Computed values

With r2SCAN, we obtain for Al3Ir2La (P6/mmm, hexagonal) a resistivity times mean free path along worst axis of 31.7 ×10⁻¹⁶ Ω m². Calculations on BiLiI4 (P2/m, monoclinic) with HSE06 yield a calculated band gap of 2.43 eV. With r2SCAN, we obtain for Fe12Zr2P7 (P-6, hexagonal) a net magnetic moment of 0.00 μB/atom. With r2SCAN, we obtain for Cu2Pt3Sc2 (C2/m, monoclinic) a formation energy of -0.82 eV/atom. Calculations on SnMg4Sb (P4/mmm, tetragonal) with r2SCAN yield a states at the Fermi level of 0.40 per eV per atom. With r2SCAN, we obtain for SnIn2Sr8 (Immm, orthorhombic) a nearest neighbours (Sr–Sr) of 3.49 Å, a nearest neighbours (Sr–In) of 3.50 Å and a nearest neighbours (Sr–Sn) of 3.68 Å. Calculations on CuCa2F8 (C2/m, monoclinic) with r2SCAN yield a hole mass (at 3° from c) of 3.5 m_e, a hole mass (at 3° from the normal to the bc plane) of 26 m_e and a hole mass (along b) of 47 m_e. With r²SCAN+rVV10, we obtain for C4H8ClN5 (P-1) an electron mass (at 18° from [011]) of 1.7 m_e, an electron mass (at 11° from a) of 2.7 m_e and an electron mass (at 4° from [01−1]) of 11 m_e. Calculations on PdCoTe4 (P2/m, monoclinic) with r²SCAN+rVV10 yield a volume of 23.6 Å³/atom. With r2SCAN, we obtain for Ta5HfC5 (C2/m, monoclinic) a plasma frequency of 3.85 eV, a rms Fermi velocity of 4.96 ×10⁵ m/s, a resistivity times mean free path of 18.1 ×10⁻¹⁶ Ω m², a lowest plasma frequency of 3.41 eV, a highest plasma frequency of 4.13 eV and a resistivity times mean free path along best axis of 16.3 ×10⁻¹⁶ Ω m². Calculations on Pt2PdF9 (C2, monoclinic) with r2SCAN yield a bulk modulus of 24 GPa. With r2SCAN, we obtain for Zn2AgTi (Fm-3m, cubic) a nearest neighbours (Ag–Zn) of 2.71 Å and a nearest neighbours (Ti–Zn) of 2.71 Å. With r2SCAN, we obtain for HfGaS (P4/nmm, tetragonal) a mean Bader basin volume (Ga) of 18.1 Å³, a mean Bader basin volume (Hf) of 13.5 Å³ and a mean Bader basin volume (S) of 20.6 Å³. With r²SCAN+U, we obtain for Ga3PuB4O12 (C2, monoclinic) a sizes of spin moments (with spin-orbit coupling, Pu) of 4.29 μB and a net spin moment (with spin-orbit coupling) of 4.85 μB per formula unit. With r2SCAN, we obtain for Bi2Sn4In5 (C2/m, monoclinic) a mean Bader charge (In) of 0.09 e, a mean Bader charge (Sn) of -0.02 e and a mean Bader charge (Bi) of -0.18 e. Calculations on Ru-99 Mossbauer data on Al4RhRu3 (P4/mmm, tetragonal) with r2SCAN yield a mean isomer shift against Ru metal of -0.39 mm/s.